Computed values

We ran PBEsol on PtNi3GeSi3 (Pm) (-3% uniaxial strain along [100]) (remark: doubtful) and found that its energy relative to the unstrained cell is 7.553 meV/atom.